Computed values

Formula, Space group, Functional, Result, experiment
Ba3CoRu2O9, Cmcm, HSE06, computed least direct gap 2.28 eV, -
monoclinic MoLaO₄Cl, "P2₁/c, monoclinic", HSE06, computed least direct gap 4.14 eV; computed band gap with spin-orbit coupling 4.13 eV, -
monoclinic TaRaF₇, "P2₁/m, monoclinic", r²SCAN, computed least direct gap 6.49 eV; computed band gap with spin-orbit coupling 6.39 eV, -
Ag2HgSiS4, Pmn21, GW (G₀W₀@r²SCAN), computed least direct gap 1.73 eV; quasiparticle weight at valence top 0.76; quasiparticle weight at conduction bottom 0.79; computed band gap with spin-orbit coupling 1.72 eV; computed least direct gap with spin-orbit coupling 1.72 eV, -
monoclinic ScTl₃Sb₂Se₆, "C2/m, monoclinic", HSE06, computed least direct gap 1.17 eV; computed band gap with spin-orbit coupling 0.81 eV; computed least direct gap with spin-orbit coupling 0.99 eV, -
orthorhombic ScSr₂Sb₂, "Ibam, orthorhombic", r²SCAN+rVV10, computed least direct gap 0.39 eV; computed band gap with spin-orbit coupling 0.10 eV, -
triclinic AlCuIBr₃, "P1, triclinic", HSE06, computed least direct gap 4.09 eV; computed band gap with spin-orbit coupling 3.99 eV; computed least direct gap with spin-orbit coupling 3.99 eV, -
monoclinic C₁₀H₁₈O₄, "P2₁/c, monoclinic", HSE06, computed least direct gap 6.97 eV; computed band gap with spin-orbit coupling 6.97 eV, -
monoclinic W₂VYO₈, "P2/c, monoclinic", r²SCAN+U, computed least direct gap 0.82 eV; computed band gap with spin-orbit coupling 0.75 eV, -
La2NiHfS5, Cmc21, HSE06, computed least direct gap 0.43 eV; computed band gap with spin-orbit coupling 0.44 eV; computed least direct gap with spin-orbit coupling 0.44 eV, -
orthorhombic SrTeO₄, "Pbcn, orthorhombic", GW (G₀W₀@r²SCAN), computed least direct gap 5.37 eV; quasiparticle weight at valence top 0.77; quasiparticle weight at conduction bottom 0.83; computed band gap with spin-orbit coupling 5.36 eV; computed least direct gap with spin-orbit coupling 5.38 eV, -
orthorhombic PuCdO₄, "Cmmm, orthorhombic", HSE06, computed least direct gap 2.41 eV, -
NaAg2YF6, C2/m, HSE06, computed least direct gap 4.49 eV; computed band gap with spin-orbit coupling 4.26 eV; computed least direct gap with spin-orbit coupling 4.39 eV, -
Sc3US6, P21/m, HSE06, computed least direct gap 0.46 eV, -
monoclinic ZnLa₂Se₄, "P2₁/m, monoclinic", HSE06, computed least direct gap 1.18 eV; computed band gap with spin-orbit coupling 0.86 eV, ZnLa2Se4 (phase not stated): band gap = 1.86 eV
monoclinic URh₂Li₃S₆, "C2/m, monoclinic", HSE06, computed least direct gap 0.60 eV, -